RbZnBiF$_{6}$ (P312)
functional: DFT (PBEsol)
bulk modulus K: 27 GPa

CuSbSe (Pmn2$_{1}$)
functional: DFT (PBEsol)
speed of sound (longitudinal, polycrystalline): 3.959 km s⁻¹
transverse acoustic velocity v$_{T}$ in polycrystalline form: 1.808 km s⁻¹
Debye temperature derived from elastic moduli: 221.2 K

InSiTe$_{3}$ (P-31m), +0.8% biaxial strain in the (0001) plane
functional: rVV10
strain energy per atom: 1.054 meV/atom
average of the two in-plane principal stresses (tension taken as positive): 0.648 GPa

intermetallic ZrFePt₂ (C2/m, No. 12)
functional: SCAN+rVV10
computed band gap: 0.00 eV

Li2SnPbBr6 (Pm)
functional: optB88-vdW
formation energy: -1.41 eV/atom

wurtzite-kesterite silver zinc tin sulfide, +0.75% biaxial strain in the (001) plane
functional: HSE06 hybrid DFT
longest Sn bond length in the first coordination shell: 2.417 angstrom
strain perpendicular to the (001) plane: -0.766 %

MgGeF$_{4}$ (Amm2)
functional: r2SCAN meta-GGA
directional harmonic mean hole mass ⟨1/m$_{h}$*⟩⁻¹: 2.189 m0

LaZn$_{3}$ (P6$_{3}$/mmc)
functional: optB88-vdW
density of states within about 0.2 eV of the Fermi energy: 0.780 states/eV per atom